First-principles data

DFT-LDA run on rhombohedral Co4 Ga3 Mn1 (R-3m), biaxial ε_∥ = -1.2%, (0001) plane finished: density of states within about 0.2 eV of the Fermi energy = 0.543 states/eV per atom, spin polarisation in the vicinity of the Fermi level = 46.98 %, maximum site-projected spin moment = 2.843 μB
DFT-LDA run on LaLiAuAg (R3m) finished: density of states within about 0.2 eV of the Fermi energy = 0.818 states/eV per atom, Fermi velocity averaged over the Fermi surface = 2.774 10⁵ m/s